According to DFT-PBEsol, Na4HClBr2 [P2/m] has a bulk modulus B_0 of 22 GPa.